Calculated properties

PbNi2V2O8 (lead nickel vanadate) (I4_1cd, No. 110) by r2SCAN+U -> density 5.83 g/cm³, energy above competing phases -12 meV/atom
Fe2Pd5 (C2/c, No. 15) by r2SCAN meta-GGA -> density 10.60 g/cm³, energy above competing phases 32 meV/atom, cohesive energy 4.38 eV/atom, states at Fermi level 0.62 per eV per atom
Co3V2O8 (Cmce) by r2SCAN meta-GGA -> density 4.79 g/cm³, energy above competing phases 1 meV/atom, cohesive energy 5.51 eV/atom; vs measured: density = 4.7 g/cm³ (orthorhombic)
Zr2GeTe (P6_3/mmc, No. 194) by r2SCAN meta-GGA -> density 6.71 g/cm³, energy above competing phases 214 meV/atom, cohesive energy 5.16 eV/atom, states at Fermi level 0.55 per eV per atom